{"formula": "Rb3Ag4Br9", "sg": "R-3m", "xc": "r2SCAN+rVV10", "DOS at EF [per eV per atom]": 0.24}
{"formula": "Y2CuAu3Si4", "sg": "P-4m2", "xc": "r2SCAN", "DOS at EF [per eV per atom]": 0.25}
{"formula": "Mg13Ag2", "sg": "P-1", "xc": "r2SCAN", "DOS at EF [per eV per atom]": 0.34}
{"formula": "Hf3V2Al6", "sg": "Pmmn", "xc": "r2SCAN", "DOS at EF [per eV per atom]": 0.47}
{"formula": "La2Co2Ge2C", "sg": "C2/m", "xc": "r2SCAN", "DOS at EF [per eV per atom]": 0.48}
{"formula": "ordered NbW1.5Mo1.5", "sg": "Immm", "xc": "r2SCAN", "DOS at EF [per eV per atom]": 0.42}
{"formula": "LiScPtIn", "sg": "F-43m", "xc": "r2SCAN", "DOS at EF [per eV per atom]": 0.66}
{"formula": "Hf2Pd2Sn", "sg": "P4/mbm", "xc": "r2SCAN", "DOS at EF [per eV per atom]": 0.40}
{"formula": "Cu6ZnGa3", "sg": "P21/m", "xc": "r2SCAN", "DOS at EF [per eV per atom]": 0.25}
{"formula": "Ta2PtAl3", "sg": "R-3m", "xc": "r2SCAN", "DOS at EF [per eV per atom]": 0.39}
{"formula": "Mg2Hf2Ir3", "sg": "R-3m", "xc": "r2SCAN", "DOS at EF [per eV per atom]": 0.50}
{"formula": "Zr3Pd3Zn2Al", "sg": "Amm2", "xc": "r2SCAN", "DOS at EF [per eV per atom]": 0.63}
{"formula": "Sr6MgGa2", "sg": "Immm", "xc": "r2SCAN", "DOS at EF [per eV per atom]": 0.63}
{"formula": "Ca2Au4AlSi3", "sg": "P-4m2", "xc": "r2SCAN", "DOS at EF [per eV per atom]": 0.34}
{"formula": "Ti3Rh4In", "sg": "Pmma", "xc": "r2SCAN", "DOS at EF [per eV per atom]": 0.82}
{"formula": "V3W4Mo4", "sg": "C2/m", "xc": "r2SCAN", "DOS at EF [per eV per atom]": 0.44}
{"formula": "Ti2WAl", "sg": "Fm-3m", "xc": "r2SCAN", "DOS at EF [per eV per atom]": 0.73}
{"formula": "Nb3ZnN", "sg": "Cmcm", "xc": "r2SCAN", "DOS at EF [per eV per atom]": 0.44}
{"formula": "Pt2Ag7Au2", "sg": "C2/m", "xc": "r2SCAN", "DOS at EF [per eV per atom]": 0.29}
{"formula": "FePt3Cu", "sg": "C2/c", "xc": "r2SCAN", "DOS at EF [per eV per atom]": 0.62}
{"formula": "LaMnC2", "sg": "Amm2", "xc": "r2SCAN", "DOS at EF [per eV per atom]": 0.23}
{"formula": "Ca2NiGa3", "sg": "P63/mmc", "xc": "r2SCAN", "DOS at EF [per eV per atom]": 0.36}
{"formula": "Pt2SnSe3", "sg": "P-3m1", "xc": "r2SCAN", "DOS at EF [per eV per atom]": 0.49}
{"formula": "MnPd3Au12", "sg": "P4/mmm", "xc": "r2SCAN", "DOS at EF [per eV per atom]": 0.35}
{"formula": "pyrite-type SiP2", "sg": "Pa-3", "xc": "r2SCAN", "DOS at EF [per eV per atom]": 0.12}
{"formula": "Y3Ru2Pd", "sg": "P4/mmm", "xc": "r2SCAN", "DOS at EF [per eV per atom]": 0.38}
{"formula": "Ba3Zn2In2", "sg": "C2/m", "xc": "r2SCAN", "DOS at EF [per eV per atom]": 0.54}
{"formula": "D023 MgAg3", "sg": "I4/mmm", "xc": "r2SCAN", "DOS at EF [per eV per atom]": 0.24}
{"formula": "K3Ag2Br7", "sg": "I4/mmm", "xc": "r2SCAN+rVV10", "DOS at EF [per eV per atom]": 0.17}
{"formula": "KNiUS4", "sg": "P21/m", "xc": "r2SCAN", "DOS at EF [per eV per atom]": 0.20}
{"formula": "CsHgCo2Br8", "sg": "R-3", "xc": "r2SCAN+U+rVV10", "DOS at EF [per eV per atom]": 0.89}
{"formula": "NiTeSe3", "sg": "C2/m", "xc": "r2SCAN", "DOS at EF [per eV per atom]": 0.43}